We ran r2SCAN+rVV10 on the tetragonal MnIr(112)/cubic SrTiO$_{3}$(110) interface and found that its shortest distance across is 1.83 Å and its interface dipole is 0.0661 eV.